Simulation summary

## Al₃In₃N₃P₂Sb in Pmm2, ε_biax = +0.5% in the (100) plane
DFT (r2SCAN) results
longest distance from Sb to its first shell of neighbours: 2.714 Å
strain normal to the (100) plane: -0.464 %

## CuSb₃Sn₂ in Cc, under an applied pressure of 2 GPa
DFT (r2SCAN) results
longest distance from Sb to its first shell of neighbours: 2.840 Å
change in volume: -3.653 %

## S₇Sb₂ in P1̄
r²SCAN+D3(BJ) results
longest distance from Sb to its first shell of neighbours: 2.591 Å

## SSb₂Te₂ in P2/m, +2% strain applied along the [010] axis
HSE06+D3 results
longest distance from Sb to its first shell of neighbours: 3.226 Å
mean transverse strain: -0.657 %